First-principles data

We ran DFT-PBEsol on V2WC2 (space group Cmc21) and found that its density of electronic states g(E) within roughly 0.2 eV on either side of the Fermi level is 0.553 states/eV per atom. When PdAu4Ag (space group F-43m) is calculated with LDA (VWN), the density of electronic states g(E) within roughly 0.2 eV on either side of the Fermi level is 0.340 states/eV per atom. When WNiP (space group P-62m) (-2.4% uniaxial strain along [0001]) is calculated with mBEEF, the density of electronic states g(E) within roughly 0.2 eV on either side of the Fermi level is 0.676 states/eV per atom. We ran N12-SX on Mg5Pd4Pt (space group P4/mmm) (remark: doubtful) and found that its density of electronic states g(E) within roughly 0.2 eV on either side of the Fermi level is 0.209 states/eV per atom. When ZrTi2Si2 (space group P4/mbm) (-3% uniaxial strain along [001], other dimensions held) is calculated with DFT-r2SCAN, the density of electronic states g(E) within roughly 0.2 eV on either side of the Fermi level is 0.719 states/eV per atom, the strain energy per atom is 9.522 meV atom⁻¹ and the uniaxial stress (tension positive) is -6.297 GPa. When TiCo2NiSi5 (space group P3m1) (+0.8% uniaxial strain along [11-20]) is calculated with DFT-r2SCAN, the density of electronic states g(E) within roughly 0.2 eV on either side of the Fermi level is 0.375 states/eV per atom, the strain energy per atom is 0.577 meV atom⁻¹ and the uniaxial stress (tension positive) is 1.707 GPa. We ran rev-vdW-DF2 on VRuNiSi3 (space group Pmm2) and found that its density of electronic states g(E) within roughly 0.2 eV on either side of the Fermi level is 0.454 states/eV per atom. When Y3Pd (space group Cmcm) (at 6 GPa) is calculated with DFT-PBEsol, the density of electronic states g(E) within roughly 0.2 eV on either side of the Fermi level is 1.086 states/eV per atom.